* methylated a-SiO2 slab modeling SiOCH, bearing 2.8 Si-CH3 groups and 1.4 OH groups per nm², reaction RuCpEt(CO)2 → Ru(C5H5)Et(CO)* + CO (RuCpEt(CO)2 = dicarbonyl(cyclopentadienyl)(ethyl)ruthenium), 1.45 nm² supercell: ωB97M-V//r²SCAN+rVV10 (remark: not checked against measurements; one patch of a glass that a learned potential made; the slab may have a lower form) reaction energy (from the separated reactants to the adsorbed products) 1.01 eV, reaction energy (from the separated reactants to the separated products) 1.07 eV, desorption energy of the gaseous product 0.06 eV
* amorphous indium gallium zinc oxide with an atomic ratio of In:Ga:Zn = 2:1:1, In atom (bonded to 5 O and 1 H; to 5 O without the defect; 2.08 Å from the defect) at interstitial H (charge -1; as H on metal; nearest metals Ga at 1.8 Å, In at 2.1 Å, Zn at 2.6 Å, Zn at 2.7 Å and In at 3.0 Å): LAK on r²SCAN geometries (remark: such values missed their lab check, which had only other elements; a learned potential made the glass; usually not the lowest form at this charge) quadrupole coupling C_Q of ¹¹⁵In -172 MHz
* the reaction CHCHCHC* → CCHCHC* + H* on Al-terminated θ-CuAl2(001): rev-vdW-DF2 (remark: not checked against measurements) reaction energy (each species adsorbed separately) 0.59 eV
* amorphous indium gallium zinc oxide with an atomic ratio of In:Ga:Zn = 1:3:2, nearest metal to an H on metal at interstitial H (charge -1): HSE06 ΔSCF on r²SCAN geometries (remark: not checked against measurements; a learned potential made the glass; without the cell's charged background, about 0.2 eV higher per unit of positive charge; some sites include a lasting rearrangement of the glass; most sites probably have a lower form) core-level Ga 2p binding-energy shift (relative to its element's mean in the defect-free film, mean over 6 sites where that is Ga) -0.34 eV, core-level Ga 2p binding-energy shift (relative to its element's mean in the defect-free film, lowest of 6 sites where that is Ga) -0.78 eV, core-level Ga 2p binding-energy shift (relative to its element's mean in the defect-free film, highest of 6 sites where that is Ga) 0.07 eV, core-level Ga 2p binding-energy shift (relative to its element's mean in the defect-free film, mean over the 3 sites where it's bonded to 3 O and 1 H) -0.43 eV, core-level Ga 2p binding-energy shift (relative to its element's mean in the defect-free film, mean over the 3 sites where it's bonded to 4 O and 1 H) -0.26 eV, core-level In 3d binding-energy shift (relative to its element's mean in the defect-free film, mean over 4 sites where that is In) -0.10 eV
* amorphous In-Zn-O with In:Zn = 1:3, Zn atom (bonded to 4 O; 3.27 Å from the defect) at interstitial H (charge -1; as H on metal; nearest metals Zn at 1.6 Å, Zn at 1.7 Å, In at 2.7 Å, Zn at 2.7 Å and In at 2.8 Å): DFT (r2SCAN) (remark: not checked against measurements; a learned potential made the glass; usually not the lowest form at this charge; without the cell's charged background, about 0.2 eV higher per unit of positive charge; with the core hole its sign may differ) initial-state Zn 1s binding-energy shift (relative to its element's mean in the defect-free film) 0.46 eV, initial-state Zn 1s binding-energy shift (relative to the same atom without the defect) 0.04 eV
* Si vacancy on the Si-terminated C54-TiSi2(111) surface, top atoms shifted to the lowest form found in the cut's own cell, with a the shortest axis and c the longest: DFT-PBEsol (remark: not checked against measurements; its lowest form is 2 × Si vacancy plus Si adatom; a lower form of the defect may exist) effective formation energy (against the bulk, stoichiometric crystal at 300 °C) 0.52 eV
* CdTe [F-43m], interstitial Cl at the Cd core of the 30° Shockley partial, Burgers vector 1/6⟨112⟩, line along ⟨110⟩, glide plane (111), core structure: glide set, unreconstructed, one defect per 18.5 Å of line: DFT (r2SCAN) (remark: not checked against measurements) transition level above the bulk valence band (+1/-1, in the bulk) 0.41 eV
* Mo2N [I41/amd], freestanding 0.55-nm-diameter nanowire oriented along the [110] direction, 12 atoms/cell, cell formula Mo8N4, 300 K, I ∥ wire axis: PBEsol on rescaled r²SCAN geometries (remark: not checked against measurements; partly reconstructed from the ideal cut; functionals differ widely on its moments; its moments gain little, and may vanish with more k-points; gapped, so only thermal carriers conduct and the value is very unsure) ballistic conductance 0.432 G₀, ballistic conductance per cross-sectional area 0.142 ×10¹⁵ S/m², ratio to the bulk's ballistic conductance per area 0.152, ratio to the bulk's conductivity (at the same constant relaxation time) 0.0364
* Si0.5Ge0.5(100)-(2×1), with one H on each dimer atom, then modified (H replaced by Cl: 6.5 per nm²), recoil ejection of Cl from the surface, T = 0 K, cell area A = 1.22 nm², outward recoil ⊥ surface, outermost Cl bound to 1 surface Ge: HSE06 on r²SCAN geometries (remark: not checked against measurements) frozen-atom removal energy (to take neutral Cl far away with every atom frozen) 3.54 eV
* isolated slab with 5 metal-atom layers built from bulk P21/c ZrO2 in the (-111) orientation, clean surface, 1×2 supercell: LDA on r²SCAN+rVV10 geometries (remark: not checked against measurements) surface energy (mean of both faces) 1.29 J/m2, energy relative to the bulk monoclinic (P21/c) phase 358.3 meV per cation, magnitude of the difference between its faces' vacuum levels 0.00 eV
* reaction CuCl(g) + SiHCl3(g) → Cu(SiCl3)(g) + HCl(g): ωB97X-D3(BJ) activation entropy at 298 K and 1 bar (from separated reactants, singlet path) -128.0 J/(mol K), zero-point contribution to the activation enthalpy (from separated reactants, singlet path) -4.6 kJ/mol
* bare Co(0001), reaction [C5H7O2]* + MoCl5 → Cl* + [C5H7O2]MoCl4* at a full inhibitor layer of acetylacetone (enol) (bound by Hacac → C5H7O2* + ½ H2; 2.7 per nm²), 1.47 nm² cell: r²SCAN+rVV10 (remark: not checked against measurements; from a constrained structure, not a true saddle; the top may be a constrained point on the way into the layer) transition-state energy (relative to the separated reactants) -0.45 eV
* pristine NiSi(010) in the Pnma setting, where b is the smallest lattice parameter, reaction HfCl4 → HfCl3* + Cl* at a full inhibitor layer of aniline (bound by aniline → C6H6N* + H*; 2.7 per nm²), less one molecule per cell,, 1.13 nm² supercell: rev-vdW-DF2//r²SCAN+rVV10 (remark: not checked against measurements; other bonds change too; the slab has a lower form) transition-state energy (relative to the separated reactants) -0.91 eV, activation barrier (from the adsorbed state) 0.26 eV, shift of the transition-state energy by the inhibitor (inhibited less uninhibited surface, each at its best site) 0.40 eV, reaction energy (from the separated reactants to the adsorbed products) -0.90 eV
* beta-Si3N4, substitutional As impurity at the N site (As_N), N site with Si coordination number 3 and average bond distance 1.74 Å, supercell moment 0 μB for charge 0, 1 μB for charge -1: DD-r²SCAN (remark: one charge is never the lowest (negative U); such values missed their lab check) vertical photoionization energy (electron release from charge -1) 3.17 eV, vertical emission energy if radiative (hole capture at charge -1) 3.78 eV
* B2 CaTl: RPBE lattice constant a 3.972 Å; vs observed: a = 3.86 Å (cP2)
* gas-phase reaction GeMe3(NH2) → GeMe3 + NH2: PBE0-D3(BJ) (remark: not checked against measurements) bond dissociation enthalpy at 298 K 359.3 kJ/mol, reaction entropy at 298 K and 1 bar 155 J/(mol K)